Computed values

r2SCAN on HSE06 geometries predicts that Cu on Zn's site next to N on O's site in wurtzite ZnO in P63mc (charge -1, spin 1/2, about C3v symmetry) has a total spin population on the Cu atoms of 0.60 electrons, a total spin population on the N atoms of 0.23 electrons, a total spin population on the O atoms of 0.13 electrons and a total spin population on the Zn atoms of 0.04 electrons.